formula; symmetry; system; functional; remark; density of states within about 0.4 eV of the Fermi energy [states/eV per atom]
Sn; P63/mmc; P substituting for Sn (site 1 of 2), 12.5% P; TPSS; doubtful; 0.216